Calculations on a H_i center in AlCuTe2 (space group I-42d) with r2SCAN+rVV10 yield a Δμ_tot of the cell upon incorporation of a single H atom of 0.00 Bohr magnetons.
With r2SCAN, we obtain for interstitial H in Mg3InTe4 (space group R-3m) a Δμ_tot of the cell upon incorporation of a single H atom of 0.00 Bohr magnetons.
Calculations on a H_i center in BiIn2Te3 (space group P-3m1) with r2SCAN+rVV10 yield a Δμ_tot of the cell upon incorporation of a single H atom of 0.00 Bohr magnetons.
With r2SCAN, we obtain for interstitial H in inverse Heusler Fe2CoSi (space group F-43m) a Δμ_tot of the cell upon incorporation of a single H atom of 0.88 Bohr magnetons.
With r2SCAN, we obtain for a H_i center in MoNb5Sb2 (space group P-4m2) a Δμ_tot of the cell upon incorporation of a single H atom of 0.00 Bohr magnetons.
With r2SCAN, we obtain for a H_i center in As2Ti (space group Pnma) a Δμ_tot of the cell upon incorporation of a single H atom of 0.00 Bohr magnetons.
With r2SCAN, we obtain for a H_i center in C8TaTi7 (space group Fm-3m) a Δμ_tot of the cell upon incorporation of a single H atom of 0.00 Bohr magnetons.